| Crystal | Space group | Functional | Result |
|---|---|---|---|
| C17H17ClN2O | P-1, no. 2 | r2SCAN+rVV10 | Cl quadrupolar coupling constant CQ (absolute value) 68.8 MHz; highest Cl NQR frequency 34.5 MHz |
| C16H10CrO6S | P21/m | r2SCAN+rVV10 | S quadrupolar coupling constant CQ (absolute value) 29.5 MHz; highest S NQR frequency 16.2 MHz |
| BaSr2O3 | P-3m1, no. 164 | r2SCAN | Sr quadrupolar coupling constant CQ (absolute value) 13.6 MHz; highest Sr NQR frequency 2.26 MHz |
| LuNi2Be3 | P6/mmm, no. 191 | r2SCAN | Ni quadrupolar coupling constant CQ (absolute value) 17.8 MHz; highest Ni NQR frequency 8.91 MHz; principal EFG component Vzz at the Be site 0.45 ×10²¹ V/m²; quadrupole asymmetry parameter for beryllium 0.68; Be quadrupolar coupling constant CQ (absolute value) 0.572 MHz; highest Be NQR frequency 0.307 MHz |
| BaMgAgBi2 | I-4m2, no. 119 | r2SCAN+rVV10 | Mg quadrupolar coupling constant CQ (absolute value) 1.02 MHz; highest Mg NQR frequency 0.305 MHz; principal EFG component Vzz at the Ag site 0.23 ×10²¹ V/m²; quadrupole asymmetry parameter for silver 0.00; principal EFG component Vzz at the Bi site 41.2 ×10²¹ V/m²; quadrupole asymmetry parameter for bismuth 0.64 |
| Tl3Sc2VSe6 | C2/m, no. 12 | r2SCAN+rVV10 | V quadrupolar coupling constant CQ (absolute value) 8.06 MHz; highest V NQR frequency 1.73 MHz |
| Zr(O2)(SO4) | Pnma, no. 62 | r2SCAN | S quadrupolar coupling constant CQ (absolute value) 0.678 MHz; highest S NQR frequency 0.369 MHz |
| CaMgPt2Al | I-4m2 | r2SCAN | Mg quadrupolar coupling constant CQ (absolute value) 2.78 MHz; highest Mg NQR frequency 0.834 MHz; principal EFG component Vzz at the Al site 0.28 ×10²¹ V/m²; quadrupole asymmetry parameter for aluminum 0.00; Al quadrupolar coupling constant CQ (absolute value) 1.01 MHz; highest Al NQR frequency 0.302 MHz |
| Sr3Al2ZrO8 | P-3m1, no. 164 | r2SCAN | Zr quadrupolar coupling constant CQ (absolute value) 16.9 MHz; highest Zr NQR frequency 5.07 MHz |
| BaBiInBr6 | P-31c | r2SCAN+rVV10 | Bi quadrupolar coupling constant CQ (absolute value) 16.7 MHz; highest Bi NQR frequency 2.79 MHz; principal EFG component Vzz at the In site 1.56 ×10²¹ V/m²; quadrupole asymmetry parameter for indium 0.00; In quadrupolar coupling constant CQ (absolute value) 29.2 MHz; highest In NQR frequency 4.86 MHz |
| NiSc2TiO6 | R3, no. 146 | r2SCAN+U | Ti quadrupolar coupling constant CQ (absolute value) 8.49 MHz; highest Ti NQR frequency 1.82 MHz |
| SrCaMg2 | P4/mmm | r2SCAN | Ca quadrupolar coupling constant CQ (absolute value) 0.558 MHz; highest Ca NQR frequency 0.120 MHz; principal EFG component Vzz at the Mg site -0.08 ×10²¹ V/m²; quadrupole asymmetry parameter for magnesium 0.03; Mg quadrupolar coupling constant CQ (absolute value) 0.388 MHz; highest Mg NQR frequency 0.116 MHz |
| BaTb2Mn2O7 | C2/m, no. 12 | r2SCAN+U | Mn quadrupolar coupling constant CQ (absolute value) 5.86 MHz; highest Mn NQR frequency 1.60 MHz |
| Na2MgTe2 | Ibam, no. 72 | r2SCAN+rVV10 | Mg quadrupolar coupling constant CQ (absolute value) 2.40 MHz; highest Mg NQR frequency 0.705 MHz; principal EFG component Vzz at the Te site -9.79 ×10²¹ V/m²; quadrupole asymmetry parameter for tellurium 0.89 |
| BaAg5In2 | Immm | r2SCAN | In quadrupolar coupling constant CQ (absolute value) 224 MHz; highest In NQR frequency 36.6 MHz |
| C16H21BrO | P2_1, no. 4 | r2SCAN+rVV10 | Br quadrupolar coupling constant CQ (absolute value) 534 MHz; highest Br NQR frequency 268 MHz |
| Sc4ZrNi | P4/mmm | r2SCAN | Ni quadrupolar coupling constant CQ (absolute value) 4.99 MHz; highest Ni NQR frequency 2.50 MHz |
| K2CaGeCl6 | R3, no. 146 | r2SCAN+rVV10 | Ge quadrupolar coupling constant CQ (absolute value) 1.97 MHz; highest Ge NQR frequency 0.328 MHz |
| SrCaY2S4 | P2/m, no. 10 | r2SCAN | Ca quadrupolar coupling constant CQ (absolute value) 0.416 MHz; highest Ca NQR frequency 0.087 MHz |
| C14H13BrN2PdS | P-1 | r2SCAN+rVV10 | Br quadrupolar coupling constant CQ (absolute value) 235 MHz; highest Br NQR frequency 120 MHz |
| Y3BBi | Cmmm, no. 65 | r2SCAN+rVV10 | Bi quadrupolar coupling constant CQ (absolute value) 66.4 MHz; highest Bi NQR frequency 11.0 MHz |
| Cs2Rb2RhO4 | C2/m, no. 12 | r2SCAN | O quadrupolar coupling constant CQ (absolute value) 4.49 MHz; highest O NQR frequency 1.34 MHz |
| BaIn3Bi | I4mm | r2SCAN+rVV10 | Bi quadrupolar coupling constant CQ (absolute value) 507 MHz; highest Bi NQR frequency 84.4 MHz |
| Cu2MgO4 | Cmcm, no. 63 | r2SCAN | Mg quadrupolar coupling constant CQ (absolute value) 11.4 MHz; highest Mg NQR frequency 3.31 MHz |